First-principles data

crystal & symmetry & case & method & result \\
\hline
Al4 Au5 Ca2 Pt1 & Cmmm, orthorhombic & - & PET-OMAD-S (machine-learned potential) & shear modulus (Hill average) 43.42 GPa; Young's modulus (Hill average) 114.3 GPa; highest zone-centre vibration of the computed cell 358.4 cm⁻¹; Poisson's ratio (Hill average) 0.316; longitudinal speed of sound in a polycrystal 4.002 km/s; transverse speed of sound in a polycrystal 2.075 km/s \\
CaCd2Ag2 & I4/mmm & on the lattice of CaAu2Ag2 & optB88-vdW & density of states within about 0.2 eV of the Fermi level 0.465 states/eV per atom \\